Computed values

6R-TaSe$_2$, two-dimensional structure, 4-layer slab / PBE+D3(BJ) / mean distance to the nearest neighbour 2.595 Å / height between the outermost atoms 21.89 Å / mean spacing of the layers 6.178 Å
TiMnB [Fmmm] / PBEsol / volume 10 Å³ per atom
zinc-blende Si$_{0.5}$Ge$_{0.5}$, (110) facet, slab thickness 9.8 Å, H-passivated / PBE / electron affinity 3.1 eV
Ga2Al3As2Sb3 [Cm] / PW91 / hole mass (harmonic mean over directions) 0.286 m_e
NbTa2TiO8 [P-1] / MACE-MPA-0 (machine-learned potential) (remark: doubtful: the cell and its end members may not have kept one structure) / energy of mixing from NbTi3O8 and NbTa3O8 in the C2/m structure -24.21 meV/atom
CsRbGa$_2$S$_4$ [C2, monoclinic], neutral Rb-site vacancy, 32-atom supercell / PBE / mean outward shift of the defect site's first shell of neighbours 0.142 Å / largest shift of a host atom 0.335 Å
hcp Tc [P6$_3$/mmc, hexagonal], (0001) facet, 17.6 Å thick film / revPBE (remark: doubtful: it includes the strain energy of another functional's geometry) / surface energy 2.1 J/m²
MgAl [Pmma, orthorhombic] / CHGNet 0.3.0 (machine-learned potential) / volume 19 Å³ per atom
Zn$_3$STe$_2$ [Cm, monoclinic], (010) facet, 12.6 Å thick film / HSE06@PBE / computed band gap 2.2 eV
ferroelectric LiTaO$_3$, Hf substituting for Ta, x_Hf = 25% / BLYP / net spin moment of the cell 1 μB / largest spin moment on one atom 0.236 μB
BaThTe$_4$ [C2/m, monoclinic], (110) facet, 11.4 Å thick film / r²SCAN+D4 (remark: doubtful: it includes the strain energy of another functional's geometry) / surface energy 0.6 J/m²
Co$_3$Ni [P4/mmm, tetragonal], (110) facet, 6.9 Å thick film / vdW-DF-cx / magnetic moment 1.5 μB per atom